We ran r2SCAN+rVV10 on a film of P6_3/mmc VP(10-10) on F-43m CdSe(100) (remark: this method failed a lab check: work of separation) and found that its work of separation per unit area is 1.31 J m⁻².
When a Cd contact to Ge(111) is calculated with r²SCAN, the specific interfacial energy is 0.530 J m⁻².
When AlC2Nb3 [P6_3/mmc, hexagonal] is calculated with r2SCAN+rVV10, the interfacial adhesion work W_adh with Ru(0001) at the r²SCAN+rVV10 level is 5.69 J m⁻² and the adhesion-to-cohesion ratio for contact with ruthenium (0001) at the r²SCAN-rVV10 level is 0.883.
When Pnma Ni2Si(100) on Pnma BaSi2O5(100) is calculated with r2SCAN+rVV10 (remark: this method failed a lab check: work of separation), the work of separation per unit area is 0.741 J m⁻².